Simulation summary

- metallic rhodium (Fm-3m), shear plane (111), shear direction [-1-12], remaining stresses zero: DFT-r2SCAN shear modulus (at small strain) 144 GPa
- trisilicon tetranitride (P6_3/m), β-Si3N4 type, pure shear stress on the (01-10) plane in the [0001] direction: DFT-r2SCAN shear modulus (at small strain) 110 GPa